{"formula": "amorphous In-Ga oxide (In:Ga = 1:5)", "case": "O atom (bonded to 3 Ga; 2.31 Å from the defect) at an O vacancy (charge +2; the missing O was bonded to 4 Ga; nearest metals Ga at 2.1 Å, Ga at 2.3 Å, Ga at 2.4 Å, Ga at 2.7 Å and Ga at 3.1 Å)", "xc": "LAK on r²SCAN geometries", "remark": "such values missed their lab check; a learned potential made the glass; includes a lasting rearrangement of the glass", "oxygen-17 quadrupolar coupling C_Q [MHz]": 5.81}
{"formula": "SiH2Cl adsorbed on a silicon-terminated NbSi2(10-12) slab precovered with 16.3 fluorine atoms per nm²", "case": "A = 1.53 nm²", "xc": "rev-vdW-DF2", "remark": "the surface itself rearranges; the layer rearranges into a higher form than its reference, and a lower one may exist; the layer has a lower arrangement that the search missed; may include a further rebuilding of the surface", "net adsorbate charge (Bader partitioning of the electron density) [e]": 0.21, "change in work function due to adsorption [eV]": -0.19, "ω_max of the adsorbate (harmonic) [cm⁻¹]": 2180}
{"formula": "amorphous Ga-Zn oxide (Ga:Zn = 1:5)", "case": "Zn atom (neighbours O at 1.97, 1.99 and 2.03 Å; H at 1.56 Å; nearest metal Zn at 2.90 Å; 1.56 Å from the defect) at interstitial H (charge -1; as H on metal; nearest metals Zn at 1.6 Å, Ga at 2.6 Å, Zn at 2.7 Å, Zn at 3.0 Å and Ga at 3.0 Å)", "xc": "LAK ΔSCF on r²SCAN geometries", "remark": "not checked against measurements; a learned potential made the glass; usually not the lowest form at this charge; includes a lasting rearrangement of the glass; without the cell's charged background, about 0.2 eV higher per unit of positive charge", "Zn 2p core-level binding energy shift relative to the Zn average in the defect-free film [eV]": 0.00}
{"formula": "bare hexagonal La2O3(0001)", "case": "ordered monolayer of the sulfonic acid C10H5F17O3S (R-SO3H → RSO3* + H*, R = 1H,1H,2H,2H-perfluorodecyl, H* on a surface anion), 3.74 molecules per nm², 2 per cell", "xc": "rev-vdW-DF2", "remark": "this kind of calculation missed its lab check; such changes were mostly too negative; includes a rearrangement of the surface", "WF shift vs. uncoated substrate (flat-band vacuum-level step) [eV]": 1.12}
{"formula": "clean (110) surface of tantalum", "case": "C atom (in C3H7O; bonded to 3 H and C; one of 2 alike) of reacted iPrOH (split into C3H7O (on Ta) and H (on Ta)), coverage = 0.81/nm2", "xc": "PBEsol ΔSCF on r²SCAN+rVV10 geometries", "remark": "not checked against measurements; other products may be lower", "core-level C 1s binding-energy shift (relative to C bonded to 3 H and C in gaseous iPrOH, a mean over 2 such atoms, after adding the adsorbate-free surface's work function) [eV]": -0.99}
{"formula": "water attack on the SiN_x model cluster SiF3-NHSiH3 in the aqueous phase with rupture of the Si–N bond", "case": "associative pathway in pure water, 4 extra explicit H2O", "xc": "DLPNO-CCSD(T)/CBS//B3LYP-D4 plus ωB97M-V/SMD solvation", "remark": "this method missed its lab check; in ωB97M-V/SMD it lies below a neighboring minimum, so is no barrier from that side", "Gibbs free energy of the second transition state (H transfer) relative to the separated reactants at 25 °C [kJ mol⁻¹]": 21.5}
{"formula": "migration of W atoms through the bulk molybdenum lattice", "xc": "GGA-PBEsol", "remark": "the same calculation in r2SCAN missed its lab check", "relative stability of substitutional W (energy above the lowest-energy W state there) [eV]": 0.00, "E(W_Mo + V_Mo pair) − E(most stable W state there) [eV]": 2.98}
{"formula": "monoclinic zirconia", "case": "Y_{Zr}–Al_{Zr}, charge -1, spin 1/2, about C1 symmetry, nucleus: Zr with 7 O at 2.05 to 2.28 Å, 6.76 Å from the atom with the most spin", "xc": "DD-PBE0 on HSE06 geometries", "remark": "this charge is never the stable one", "quadrupolar coupling constant of ⁹¹Zr [MHz]": -23.9, "atomic spin population (Voronoi partitioning) [electrons]": 0.000}
{"formula": "Al(C2H5)2F adsorbed on the Al-terminated Ni2Al3(10-11) surface", "xc": "rev-vdW-DF2", "shortest bond from adsorbate Al to surface Al [Å]": 2.65, "shortest F–Al bond length between adsorbate and surface [Å]": 1.83, "length of the Al–C bond in the adsorbed state [Å]": 1.99, "longest C-C bond length in the adsorbate [Å]": 1.54, "length of the Al–F bond in the adsorbed state [Å]": 1.90}
{"formula": "quartz (silica)", "sg": "P3_221", "case": "Ir_{Si} center, charge -1, spin 1, about C2 symmetry, nucleus: Ir with 4 O at 1.94 to 1.95 Å, part of the defect and with the most spin", "xc": "r²SCAN on HSE06 geometries", "remark": "transition-metal guests' couplings missed their lab check; the orbital term is left out, and may be large; the isotropic part lacks core polarization; in a test radical the isotropic part was over 25% off the all-electron value", "anisotropic ¹⁹³Ir hyperfine constant b (A∥ = a + 2b) [MHz]": 6.24}
{"formula": "Co", "sg": "P63/mmc", "case": "under a constant hydrostatic pressure of 8 GPa, in tension along [0001], other stresses relaxed, stress and strain counted from the hydrostatic state", "xc": "GGA-PBEsol", "remark": "past the first instability in PBEsol", "relative change in volume ΔV/V_0 under 27.5% tensile strain [%]": 18.7, "relative change in volume ΔV/V_0 under 30% tensile strain [%]": 20.6, "relative change in volume ΔV/V_0 under 32.5% tensile strain [%]": 22.5, "relative change in volume ΔV/V_0 under 35% tensile strain [%]": 24.5, "relative change in volume ΔV/V_0 under 37.5% tensile strain [%]": 26.4}
{"formula": "perovskite CaTiO3 with 1 Mg for Ti and 2 Nb for Ti in 8 formula units", "case": "lowest arrangement found, stress-free, space group P1, pseudocubic axes a ≤ b ≤ c, single domain at 0 K and fixed strain", "xc": "GGA-PBEsol", "remark": "the same calculation in r2SCAN+rVV10 missed its lab check; the cell is polar, so this may be a frozen ferroelectric's response; r2SCAN+rVV10 overestimates undoped CaTiO3's permittivity", "mean static dielectric constant ε_0": 159, "a-axis static dielectric constant": 159, "static ε_r along b": 209, "static permittivity parallel to the c axis": 110}